First-principles data

- clean Si(111)-2×2 with adatoms, neutral C atom on Si's site, 1.54 nm² cell: r2SCAN+rVV10 mean length of the C atom's bonds to the host (in an adatom's place) 2.00 Å, mean length of the C atom's bonds to the host (in the top atomic layer (a site that bears an adatom)) 2.02 Å, mean length of the C atom's bonds to the host (in the top atomic layer (a threefold site)) 1.85 Å, mean C–host bond length d_avg at a site in the second atomic layer 2.05 angstrom, d_mean of the C–host bonds, C in the 3rd atomic layer 1.98 angstrom, average C–host bond length for C in the sixth atomic layer 2.00 angstrom